Calculated properties

According to LDA, SrZrO3 perovskite with 2 In on Zr sites and 1 oxygen vacancy per 8 f.u. (lowest arrangement found, stress-free, space group Pm, pseudocubic axes a ≤ b ≤ c) (remark: not checked against measurements) has a lattice constant a of 4.052 Å, a lattice constant b of 4.057 Å, a lattice constant c of 4.066 Å, a volume per formula unit of 66.84 Å³, a mean bond angle at the anions that join octahedra of 153.5 degrees and a largest deviation of a cell angle from 90° of 0.6 degrees.

At the HSE06 level, the polar Pca2₁ phase of HfO2 with 6.25 cat.% La and H on 3.12% of anion sites (stress-free, one quasi-random Hf30La2O62H2 cell) (remark: not checked against measurements) shows a lattice constant a of 5.273 Å, a lattice constant b of 5.065 Å and a lattice constant c of 5.099 Å.

At the LDA level, zinc blende Al0.75Sc0.25N with Ca on 8.33% of the cation sites and Zr on 8.33% of the cation sites (stress-free, one quasi-random Al28Sc12Zr4Ca4N48 cell) (remark: not checked against measurements) shows a lattice constant a of 4.572 Å.

At the r²SCAN level, B3-type AlN with cation-site occupancies of 8.33% Zn and 8.33% Ge (stress-free, one quasi-random Al40Zn4Ge4N48 cell) (remark: not checked against measurements) shows a lattice constant a of 4.392 Å.

At the r²SCAN level, planar-constrained hexagonal h-AlN with 16.7% of the cations replaced by Mg and 16.7% by Hf (clamped to the wurtzite phase's (0001) plane at -2% biaxial strain, one quasi-random Al32Mg8Hf8N48 cell) (remark: not checked against measurements) shows a lattice constant a of 3.175 Å and a lattice constant c of 4.656 Å.

At the r2SCAN+rVV10 level, rutile TiO2 with 3 Ti replaced by P and 1 by Li in a supercell of 16 formula units (lowest arrangement found, stress-free, space group P1, the ideal rutile cell's axes a ≤ b) (remark: not checked against measurements; the rutile cell can't hold a distortion that may lower it) shows a lattice constant a of 4.661 Å, a lattice constant b of 4.696 Å, a lattice constant c of 2.934 Å, a volume per formula unit of 32.02 Å³ and a largest deviation of a cell angle from 90° of 3.8 degrees.

At the PBEsol level, zinc blende Zn0.67Mg0.33O doped with La on 4.17% of cation sites, charge-compensated by cation vacancies on 2.08% of cation sites (stress-free, one quasi-random Zn29Mg16La2O48 cell) (remark: not checked against measurements) shows a lattice constant a of 4.583 Å.

At the LDA level, planar-constrained hexagonal h-AlN with 25% of the cations replaced by Mg and 8.33% by W (stress-free, one quasi-random Al32Mg12W4N48 cell) (remark: not checked against measurements) shows a lattice constant a of 3.376 Å and a lattice constant c of 4.166 Å.

At the HSE06 level, HfO2:Se in the polar Pca21 orthorhombic phase, 6.25% anion-site substitution (stress-free, Hf32O60Se4 cell) (remark: not checked against measurements) shows a lattice constant a of 5.311 Å, a lattice constant b of 5.138 Å and a lattice constant c of 5.129 Å.

According to LDA, rs-GaN with 8.33 cation% Be and 8.33 cation% Sn (stress-free, one quasi-random Ga40Be4Sn4N48 cell) (remark: not checked against measurements) has a lattice constant a of 4.221 Å.

According to LDA, layered hexagonal (held flat) GaN with Li on 8.33% of the cation sites and P on 8.33% of the cation sites (stress-free, one quasi-random Ga40Li4P4N48 cell) (remark: not checked against measurements) has a lattice constant a of 3.266 Å and a lattice constant c of 4.566 Å.

At the r²SCAN level, AlN in the zinc blende structure with silicon occupying 2.08% of the cation sites and carbon 2.08% of the anion sites (stress-free, one quasi-random Al47SiCN47 cell) (remark: not checked against measurements) shows a lattice constant a of 4.370 Å.

At the PBEsol level, Zr-doped PbTiO3 perovskite (4 Zr replacing Ti per 8 f.u.) (one quasi-random cell, stress-free, space group Cc, pseudocubic axes a ≤ b ≤ c) (remark: not checked against measurements) shows a lattice constant a of 4.015 Å, a lattice constant b of 4.077 Å, a lattice constant c of 4.077 Å, a volume per formula unit of 66.72 Å³, a mean bond angle at the anions that join octahedra of 163.1 degrees and a largest deviation of a cell angle from 90° of 0.6 degrees.

According to PBEsol, the polar Pca2₁ phase of Hf0.5Zr0.5O2 with 3.12 cat.% Al and H on 1.56% of anion sites (stress-free, one quasi-random Zr16Hf15AlO63H cell) (remark: not checked against measurements) has a lattice constant a of 5.240 Å, a lattice constant b of 5.021 Å and a lattice constant c of 5.039 Å.

According to PBEsol, polar o-ZrO2 co-doped on the cation sublattice with Sr (6.25%) and W (6.25%) (stress-free, one quasi-random Zr28Sr2W2O64 cell) (remark: not checked against measurements) has a lattice constant a of 5.271 Å, a lattice constant b of 5.080 Å and a lattice constant c of 5.102 Å.

At the LDA level, layered hexagonal (held flat) AlN with Mg on 16.7% of the cation sites and Sn on 16.7% of the cation sites (stress-free, one quasi-random Al32Mg8Sn8N48 cell) (remark: not checked against measurements) shows a lattice constant a of 3.380 Å and a lattice constant c of 4.292 Å.